A sheet of Hf3SnS8 in P2/m (1 layer) was studied in HLE16, where its electron affinity (EA) equals 6.90 eV.
Within HISS+SOC, Hg5S3Se2(1 0 0) in C2, No. 5 (14.2 Å thick layer) is found to have an electron affinity (EA) of 4.94 eV.
Within vdW-DF-cx, a sheet of Ti2Sn3S4Se6 in Cm (2 layers) is found to have an electron affinity (EA) of 5.64 eV.
Within GGA-PBEsol, CdBeSSe(11-20) in P3m1, No. 156 (9.5 Å thick layer) is found to have an electron affinity (EA) of 3.70 eV.
Within GGA-PBEsol, a thin film exposing the (100) face of Fr4OCl2 (~14 Å thick, indexed on the ordered crystal's axes, outermost Fr replaced by Rb) is found to have an electron affinity (EA) of 1.78 eV.
Within r²SCAN, a thin film exposing the (11-20) face of CaBa4Te5 (≈10-Å-thick layer, film plane {110} in the underlying cubic frame) is found to have an electron affinity (EA) of 2.35 eV.
Within HSE12, the (001) surface of VOF in P41212 (4.6 Å film) (remark: doubtful: this k-mesh is coarse for a metal) is found to have an electron affinity (EA) of 2.56 eV.
Within HSE03, VNa2KO4(1 0 0) in I-42m, No. 121 (11.5 Å thick layer) is found to have an electron affinity (EA) of 2.08 eV.